First-principles data

[ωB97M-V//r²SCAN+rVV10] α-cristobalite SiO2(101) with 4.9 single silanols per nm², reaction O-Ga(NMe2)2* + H → O-Ga(NMe2)* + HNMe2 (ligand's removal by a hydrogen atom; following O-H* + Ga(NMe2)3 → O-Ga(NMe2)2* + HNMe2; the grafted Ga is bonded to one O and one OH of the surface), 1.63 nm² cell (remark: not checked against measurements): adsorption energy before reaction, E(adsorbed) − E(separated) = 0.02 eV, E_rxn (separated products vs. separated reactants) = -0.77 eV, reaction energy ΔE, separated reactants → adsorbed products (before desorption) = -1.71 eV, desorption energy of the volatile product = 0.94 eV
[rev-vdW-DF2//r²SCAN+rVV10] Ge(100)-2×1 with both atoms of every dimer capped by a single H, reaction Ge-H* + ZnEt2 → Ge-Et* + ZnHEt (ligand's swap with surface hydrogen), cell cross-section 1.28 nm² parallel to the surface (remark: not checked against measurements): adsorption energy before reaction, E(adsorbed) − E(separated) = -0.46 eV, E_rxn (separated products vs. separated reactants) = -0.22 eV, E_rxn at the most stable site found (separated products vs. separated reactants) = -0.27 eV, reaction energy ΔE, separated reactants → adsorbed products (before desorption) = -0.59 eV, desorption energy of the volatile product = 0.37 eV
[HSE06-D3(BJ)//r²SCAN+rVV10 with a CCSD(T) cluster correction] β-Si3N4(0001) with 6.0 × 10¹⁴ NH2/cm² and 6.0 × 10¹⁴ NH/cm², etch step (*N)SiF3 + CHF3(g) → *N(CHF2) + SiF4(g) (CHF3 breaking the last Si-N back bond; once the site has reacted with 2 HF), computational cell spanning 1.50 nm² in the surface plane (remark: not checked against measurements): E_ads = E(surface + reactant) − E(surface) − E(reactant) = -0.32 eV, energy of reaction for infinitely separated reactants and products = -0.38 eV, energy of the adsorbed products relative to the separated reactants = -0.74 eV
[RPBE//r²SCAN+rVV10] hydrogen-covered silicon (111) surface, reaction GeCl2(g) + H* → GeHCl2* (insertion in a surface bond) at a surface Si atom, cell cross-section 1.15 nm² parallel to the surface (remark: not checked against measurements): adsorption energy before reaction, E(adsorbed) − E(separated) = 0.09 eV, reaction energy from separated reactants to product = -0.04 eV